## Pb<sub>2</sub>ZrTiO<sub>6</sub> (R3m), manganese replacing zirconium
r²SCAN results
d<sub>min</sub>(Mn–O), q = -1: 1.90 Å
Mn dopant offset from the lattice site at q = -1: 0.18 Å
d<sub>min</sub>(Mn–O), q = -2: 2.04 Å
Mn dopant offset from the lattice site at q = -2: 0.14 Å

## Aurivillius-phase SrBi2Ta2O9 (Cmc21), Mn on Bi's site
r²SCAN results
d<sub>min</sub>(Mn–O), q = +4: 1.57 Å
Mn dopant offset from the lattice site at q = +4: 0.91 Å
d<sub>min</sub>(Mn–O), q = +3: 1.56 Å
Mn dopant offset from the lattice site at q = +3: 0.88 Å
d<sub>min</sub>(Mn–O), q = +1: 1.82 Å
Mn dopant offset from the lattice site at q = +1: 1.65 Å

## ferroelectric LiTaO<sub>3</sub> (R3c), manganese replacing tantalum
r²SCAN results
d<sub>min</sub>(Mn–O), q = +2: 1.66 Å
Mn dopant offset from the lattice site at q = +2: 0.07 Å
d<sub>min</sub>(Mn–O), q = -1: 1.87 Å
Mn dopant offset from the lattice site at q = -1: 0.02 Å
d<sub>min</sub>(Mn–O), q = -2: 1.91 Å
Mn dopant offset from the lattice site at q = -2: 0.02 Å